| Formula | Symmetry | System | Theory | Remark | Result |
|---|---|---|---|---|---|
| selenium monosulfide | #1 | 3 GPa | r2SCAN+D3(BJ) | doubtful | harmonic average of the effective mass of holes over crystal directions 0.346 mₑ |
| SrSbVO₅ | #2 | -3% (100) biaxial strain, out-of-plane dimension fixed | r2SCAN meta-GGA | - | harmonic average of the effective mass of holes over crystal directions 1.466 mₑ; E_strained − E_unstrained 7.828 meV/atom; half-trace of the in-plane stress tensor (compression negative) -2.629 GPa |
| C6H8B2O4 | P-1 | - | r2SCAN+D3(BJ) | doubtful | harmonic average of the effective mass of holes over crystal directions 1.516 mₑ |
| CCl4 | Fdd2 | - | PBEsol+D3 | doubtful | harmonic average of the effective mass of holes over crystal directions 5.309 mₑ |
| CO2 | Pbcn | - | rev-vdW-DF2 | doubtful | harmonic average of the effective mass of holes over crystal directions 3.178 mₑ |
| C₁₂H₁₄Cl₄N₄O₂Pt | #2 | 3 GPa | HSE06+D3(BJ) | doubtful | harmonic average of the effective mass of holes over crystal directions 4.393 mₑ |
| layered perovskite strontium pyroniobate | #36 | -4.5% (001) biaxial strain, out-of-plane dimension fixed | DFT (PBEsol) | doubtful | harmonic average of the effective mass of holes over crystal directions 2.172 mₑ |
| Ba3ZnP2O | P4/mmm | at 4.5 GPa | HLE17 | - | harmonic average of the effective mass of holes over crystal directions 0.467 mₑ |
| Li8SnGeO8 | Amm2 | - | PBEsol+D3(BJ) | - | harmonic average of the effective mass of holes over crystal directions 1.500 mₑ |
| LiSeAsS | #8 | - | r2SCAN meta-GGA | doubtful | harmonic average of the effective mass of holes over crystal directions 0.336 mₑ |
| C26H10N4Se4 | P-1 | - | rVV10 | doubtful: the gap is so narrow that the bands may be inverted | harmonic average of the effective mass of holes over crystal directions 1.689 mₑ |
| Na2CdCl4 | C2/m | - | DFT (PBEsol) | doubtful | harmonic average of the effective mass of holes over crystal directions 1.060 mₑ |
| cadmium titanium oxide | #140 | - | DFT (PBEsol) | - | harmonic average of the effective mass of holes over crystal directions 1.806 mₑ |
| lanthanum yttrium oxide | #148 | +1.5% (112̄0) biaxial strain, out-of-plane dimension fixed | HSE06 hybrid DFT | doubtful | harmonic average of the effective mass of holes over crystal directions 1.499 mₑ |
| AlB₄N₅ | #82 | uniaxially strained by -3% along [001] | TASK | - | harmonic average of the effective mass of holes over crystal directions 0.584 mₑ |
| C10H6Cl2N2S2 | P-1 | - | r2SCAN+rVV10 | doubtful | harmonic average of the effective mass of holes over crystal directions 5.860 mₑ |
| SbAs₃Se₆ | #11 | - | rev-vdW-DF2 | - | harmonic average of the effective mass of holes over crystal directions 0.512 mₑ |
| bismuthinite (Bi2S3) | Pnma | +3% biaxial strain in the (100) plane, other dimensions held | r2SCAN+D3(BJ) | - | harmonic average of the effective mass of holes over crystal directions 1.973 mₑ; E_strained − E_unstrained 13.49 meV/atom; half-trace of the in-plane stress tensor (compression negative) 2.734 GPa |
| SnZnO₂ | #59 | - | r2SCAN meta-GGA | doubtful | harmonic average of the effective mass of holes over crystal directions 0.737 mₑ |
| cristobalite-type germania | #92 | - | vdW-DF-cx | - | harmonic average of the effective mass of holes over crystal directions 2.721 mₑ |
| Al₄In₂As₅P | #156 | - | TASK | - | harmonic average of the effective mass of holes over crystal directions 0.317 mₑ |
| C₁₄H₁₄I₆Sn | #9 | - | DFT-LDA | doubtful | harmonic average of the effective mass of holes over crystal directions 1.471 mₑ |
| Cs4KCuO2Te | P4/mmm | - | r2SCAN meta-GGA | doubtful | harmonic average of the effective mass of holes over crystal directions 2.296 mₑ |
| Cu₃Lu₃SeS₅ | #157 | shear strain of +1.5% between the [11̄00] and [112̄0] directions | r2SCAN meta-GGA | - | harmonic average of the effective mass of holes over crystal directions 0.546 mₑ; E_strained − E_unstrained 0.656 meV/atom; tangential stress 0.708 GPa |